## non-crystalline In–Ga–Zn oxide with [In]:[Ga]:[Zn] = 10:1:1, O atom (bonded to 2 In, 1 Ga and 1 Zn; to 2 In and 1 Ga without the defect; 2.00 Å from the defect) at interstitial H (charge -1; as a hydroxyl; nearest metals Ga at 2.4 Å, In at 2.4 Å, Zn at 2.6 Å, In at 2.8 Å and In at 3.1 Å)
r2SCAN meta-GGA results
remark: not checked against measurements; a learned potential made the glass; metals trap two of the electrons, and in HSE06 such forms are almost never as stable as charge +1; includes a lasting rearrangement of the glass; without the cell's charged background, about 0.2 eV higher per unit of positive charge; with the core hole its sign may differ
initial-state O 1s core-level binding energy shift relative to the O average in the defect-free film: 0.32 eV
defect-induced initial-state shift in the O 1s binding energy of the same atom: 0.21 eV

## amorphous InGaZnO4 of low density (4.75 g/cm³), O atom (bonded to 2 In and 2 Zn; 3.20 Å from the defect) at interstitial H (charge -1; as a hydroxyl; nearest metals Zn at 2.5 Å, In at 2.6 Å, Zn at 2.6 Å, In at 3.0 Å and Zn at 3.0 Å)
r2SCAN meta-GGA results
remark: not checked against measurements; a learned potential made the glass; it may ionize in a larger cell; metals trap two of the electrons, and in HSE06 such forms are almost never as stable as charge +1; without the cell's charged background, about 0.2 eV higher per unit of positive charge; with the core hole its sign may differ
initial-state O 1s core-level binding energy shift relative to the O average in the defect-free film: 0.24 eV
defect-induced initial-state shift in the O 1s binding energy of the same atom: 0.40 eV

## non-crystalline In–Ga–Zn oxide with [In]:[Ga]:[Zn] = 2:1:1, O atom (bonded to 1 In and 2 Zn; 3.66 Å from the defect) at an O vacancy (charge +2; the missing O was bonded to 3 In and 1 Zn; nearest metals In at 2.2 Å, In at 2.6 Å, Zn at 2.7 Å, In at 2.7 Å and In at 3.3 Å)
r2SCAN meta-GGA results
remark: not checked against measurements; a learned potential made the glass; includes a lasting rearrangement of the glass; without the cell's charged background, about 0.2 eV higher per unit of positive charge; with the core hole its sign may differ
initial-state O 1s core-level binding energy shift relative to the O average in the defect-free film: -0.47 eV
defect-induced initial-state shift in the O 1s binding energy of the same atom: -0.01 eV

## non-crystalline In–Ga–Zn oxide with [In]:[Ga]:[Zn] = 1:3:6, O atom (bonded to 1 Ga and 2 Zn; 3.81 Å from the defect) at interstitial H (charge -1; as H on metal; nearest metals Zn at 1.6 Å, Zn at 1.6 Å, In at 2.7 Å, Zn at 3.1 Å and Zn at 3.2 Å)
r2SCAN meta-GGA results
remark: not checked against measurements; a learned potential made the glass; usually not the lowest form at this charge; includes a lasting rearrangement of the glass; without the cell's charged background, about 0.2 eV higher per unit of positive charge; with the core hole its sign may differ
initial-state O 1s core-level binding energy shift relative to the O average in the defect-free film: -0.52 eV
defect-induced initial-state shift in the O 1s binding energy of the same atom: -0.08 eV